compound & space group & case & functional & remark & result \\
\hline
Al₄GaSb₅ & Imm2 & vacancy on the Al sublattice, site 4d at 0 0.4 0.0, in the growth that favours it most & r²SCAN+rVV10 with HSE06 band edges & further charges may be stable & defect formation enthalpy with the Fermi energy at midgap 2.02 eV \\
KN₃H₈ (010) surface & C222₁ & terminated by 2 H, with 2 N beneath, from the bulk band edges & DFT-HSE06 & - & ionisation energy 4.00 eV \\
germanium & - & diffusion of interstitial vanadium, doubly positive, unpaired electrons: 3 & DFT-r2SCAN & - & Em (3D) 1.01 eV \\
SnCd₂SiAs₄ & I4̄ & vacancy on the Sn sublattice, in the growth that favours it most & r²SCAN+rVV10 with HSE06 band edges & further charges may be stable & ΔEf(q = +2) with the Fermi energy at the VBM 1.43 eV; ΔEf(q = +1) with the Fermi energy at the VBM 1.80 eV; ΔEf(q = 0) with the Fermi energy at the VBM 2.02 eV; ΔEf(q = -1) with the Fermi energy at the VBM 3.21 eV; ΔEf(q = -2) with the Fermi energy at the VBM 4.32 eV; ΔEf(q = -3) with the Fermi energy at the VBM 5.00 eV \\
SrPd5 & P6/mmm & (10-10) surface, ending in Pd over 2 Pd & DFT-r2SCAN & - & vacuum work function 5.27 eV \\
MoMg₃N₄ & Pmn2₁ & - & DFT-r2SCAN & - & atomic volume 12.8 A^3/atom \\
zinc-blende SiGe & F-43m & vacancy of Ge next to interstitial H, an ordered alloy & DFT-r2SCAN & v_Ge–H_i(0) can rearrange into a lower defect; v_Ge(-1) can rearrange into a lower defect & binding energy (energy released on pairing) for V_Ge (q = -1) + Hᵢ (q = +1) -> (V_Ge–Hᵢ) (q = 0) 2.26 eV \\
SnCuLa₃S₇ & P6₃ & neutral vacancy on the Cu sublattice, Cu-rich & DFT-r2SCAN & - & formation energy before geometry optimization 1.98 eV \\